Formula  Space group  Theory  Theoretical excess of the least direct gap over the band gap by G0W0, before the exciton [eV]
Ca2SeCl2  P-3m1  G₀W₀@r²SCAN  0.56
Li2SrMg(PO4)2  P-3  G₀W₀@r²SCAN  0.03
MgHSCl  P63mc  G₀W₀@r²SCAN  0.00
LiZn2AlS4  I-4  G₀W₀@r²SCAN  0.00
MgP2H4  P-4m2  G₀W₀@r²SCAN  0.19
SrB2O3F2  P212121  G₀W₀@r²SCAN  0.53
KAuF4 (potassium tetrafluoroaurate(III))  I4/mcm  G₀W₀@r²SCAN  0.01
KMgAlF6  F-43m  G₀W₀@r²SCAN  0.00
quartz-type boron orthophosphate  P3121  G₀W₀@r²SCAN  0.14
YInCl4  C2/c  G₀W₀@r²SCAN  0.08
CsCaAs  P4/nmm  G₀W₀@r²SCAN  0.19
Rb2Sn(CO3)2  R-3m  G₀W₀@r²SCAN  0.24
Li2SeO4·H2O  P21  G₀W₀@r²SCAN  0.06
LiInMo3O8  P3m1  G₀W₀@r²SCAN  0.00
NaInS2  R-3m  G₀W₀@r²SCAN  0.24
Cs2(N3)Br  I4/mmm  G₀W₀@r²SCAN  0.00
LiBePO4 (lithium beryllium phosphate)  I-4  G₀W₀@r²SCAN  0.50
Ba2LuVO6  Fm-3m  G₀W₀@r²SCAN  0.06
Ba(N3)Cl  P21/m  G₀W₀@r²SCAN  0.16
PbCO3  P213  G₀W₀@r²SCAN  0.12
Rb2Sn2O3  I213  G₀W₀@r²SCAN  0.04
CaAgBr3  P-3m1  G₀W₀@r²SCAN  0.00
K2MgSiSe4  I-42m  G₀W₀@r²SCAN  0.00
calcite-type aluminium orthoborate  -  G₀W₀@r²SCAN  0.13
KVO3·H2O  Pnma  G₀W₀@r²SCAN  0.09
Ba2NH (barium hydride nitride)  R-3m  G₀W₀@r²SCAN  0.29
CaGe2O5  P-1  G₀W₀@r²SCAN  0.04
LiPO3  C2/c  G₀W₀@r²SCAN  0.11
Na2ZrSi4O11  C2/c  G₀W₀@r²SCAN  0.07
ZnP2O6  C2  G₀W₀@r²SCAN  0.30
cubic zinc monoselenide  -  G₀W₀@r²SCAN  0.00
KVMoO6  Pnma  G₀W₀@r²SCAN  0.00